Computed values

[transition-state theory on r2SCAN+rVV10] a-SiO2 with a surface OH coverage of 4.1 per nm², reaction Ru(tmm)(CO)3 → Ru(tmm)(CO)2* + CO (Ru(tmm)(CO)3 = tricarbonyl(trimethylenemethane)ruthenium) at a full inhibitor layer of trimethoxy(propyl)silane (bound by Si(nPr)(OMe)3 + H* → SiC5H13O2* + CH4O; 2.8 per nm²), less one molecule per cell,, 1.45 nm² periodic slab, gas held at 10 Pa (remark: not checked against measurements; an unconfirmed saddle; one patch of a glass that a learned potential made; the slab has a lower form; with estimated vibrations): Arrhenius activation energy at 250 °C, relative to the adsorbed state = 1.81 eV, log10(ν / s⁻¹) of the reaction out of the adsorbed state at 250 °C = 11.9, log10 of the rate constant from the adsorbed state in s⁻¹ at 250 °C = -5.5, decadic logarithm of the reverse reaction rate constant, k in s⁻¹, at 250 °C = 9.6, log10 of the reactive sticking coefficient at 250 °C = -16.1